Calculated properties

1. TiWRe2 (R-3m), gap: HSE06, wavelength: 413, period: 100, width: 30, height: 150: r2SCAN, with independent particles refractive index n of the film at 413 nm 3.97, thin-film extinction coefficient (k) at λ = 413 nm 2.96
2. LaInSn3Se5 (R3m), gap: HSE06, wavelength: 413, period: 113, width: 34, height: 170: r2SCAN with the gap of HSE06, with independent particles refractive index n of the film at 413 nm 3.82, thin-film extinction coefficient (k) at λ = 413 nm 2.64